Calculated properties

Within GGA-PBEsol, Ge3Si2C (space group Cm) is found to have a density of states within about 0.4 eV of the Fermi level of 0.111 states/eV per atom.
Within LDA, Ta2NiRh3 (space group C2) is found to have a density of states within about 0.4 eV of the Fermi level of 1.006 states/eV per atom.
A neutral V_{Zn} center (8-fold site) in Sr3Zn8Ga3 (space group P-1) (28 atoms per supercell) was studied in GGA-PBEsol, where its density of states within about 0.4 eV of the Fermi level equals 0.441 states/eV per atom.
SrIn4Ga3 (space group P4/mmm) was studied in r²SCAN, where its density of states within about 0.4 eV of the Fermi level equals 0.314 states/eV per atom.
Within vdW-DF3-opt2, a Mg_{In} center in RuIn2 (space group P4/mmm) (1-in-16 replacement) is found to have a density of states within about 0.4 eV of the Fermi level of 0.485 states/eV per atom.
In substituting for Co in Co2ZrSi2 (space group I4/mmm) (1 in 10) was studied in r²SCAN, where its density of states within about 0.4 eV of the Fermi level equals 0.553 states/eV per atom.
A Pd_{Ag} center in AgAl7 (space group Fm-3m) (1-in-4 replacement) was studied in r2SCAN+SOC, where its density of states within about 0.4 eV of the Fermi level equals 0.336 states/eV per atom.
Within r2SCAN+D3(BJ), sudovikovite (platinum diselenide) is found to have a density of states within about 0.4 eV of the Fermi level of 0.222 states/eV per atom.
A neutral Zr_{Rh} center in MgZrRuRh (space group P4mm) (32 atoms per supercell) was studied in HSE, where its density of states within about 0.4 eV of the Fermi level equals 0.335 states/eV per atom.
A neutral N_{i} center in ScZrP2 (space group R-3m) (52 atoms per supercell) was studied in mBEEF, where its density of states within about 0.4 eV of the Fermi level equals 0.316 states/eV per atom.
A neutral Au_{Pd} center in PdAu (space group C2/m) (36 atoms per supercell) was studied in vdW-DF3-opt1 (remark: doubtful: the average over energy may be far from the value at the Fermi level itself, and can even change the other way), where its density of states within about 0.4 eV of the Fermi level equals 0.871 states/eV per atom.
A Mn_{Ir} center in IrCo6 (space group P-6m2) (25% Mn doping) was studied in GGA-PBEsol (remark: doubtful), where its density of states within about 0.4 eV of the Fermi level equals 1.107 states/eV per atom, its spin polarisation near the Fermi level equals -24.28 %, its net spin moment of the cell equals 36.7 μB and its largest spin moment on one atom equals 1.669 μB.
Within GGA-PBEsol, ZrIr5 (space group P2/m) is found to have a density of states within about 0.4 eV of the Fermi level of 0.831 states/eV per atom, a shear modulus (Hill average) of 182.3 GPa, a Young's modulus (Hill average) of 459.2 GPa, a Poisson's ratio (Hill average) of 0.260, a longitudinal speed of sound in a polycrystal of 5.357 km/s and a transverse speed of sound in a polycrystal of 3.052 km/s.
A Ga_{Si} center (site 2 of 2) in barium disilicide (space group C2/m) (1-in-16 replacement) was studied in HSE (remark: doubtful: the average over energy may be far from the value at the Fermi level itself, and can even change the other way), where its density of states within about 0.4 eV of the Fermi level equals 0.285 states/eV per atom.
Within HSE, an Ag_{Ru} center in RuRhNi2Al4 (space group P4/mmm) (1-in-4 replacement) is found to have a density of states within about 0.4 eV of the Fermi level of 0.324 states/eV per atom.
Within HSE, a Ge_{Si} center (site 6 of 8) in Mo2Co2Ni3Si8 (space group R3m) (1-in-24 replacement) is found to have a density of states within about 0.4 eV of the Fermi level of 0.309 states/eV per atom.
Within HSE, NiCu2Zn3 (space group P-3m1) is found to have a density of states within about 0.4 eV of the Fermi level of 0.258 states/eV per atom.
A Sn_{Hf} center (site 2 of 2) in Hf5NbN6 (space group R32) (20% Sn doping) was studied in r2SCAN+SOC, where its density of states within about 0.4 eV of the Fermi level equals 0.248 states/eV per atom.
Zr3Ir4 (space group R-3) was studied in HSE12s, where its density of states within about 0.4 eV of the Fermi level equals 0.479 states/eV per atom.
Sr3InO (space group Pm-3m) was studied in SG4, where its density of states within about 0.4 eV of the Fermi level equals 0.649 states/eV per atom.
Within MGGAC, a neutral Nb vacancy in a sheet of Nb3Br8 (33-atom cell) (remark: doubtful: the average over energy may be far from the value at the Fermi level itself, and can even change the other way) is found to have a density of states within about 0.4 eV of the Fermi level of 0.256 states/eV per atom.
A neutral Sn vacancy (site 2 of 2) in TaSn3S8 (space group P-3m1) (36-atom cell) was studied in SG4, where its density of states within about 0.4 eV of the Fermi level equals 0.507 states/eV per atom.
Within WC, a Mo_{Ta} center in TaAu5 (space group Amm2) (1-in-6 replacement) is found to have a density of states within about 0.4 eV of the Fermi level of 0.523 states/eV per atom.
Within vdW-DF3-opt2, Ti3Co4Cu (space group R-3m) is found to have a density of states within about 0.4 eV of the Fermi level of 0.789 states/eV per atom.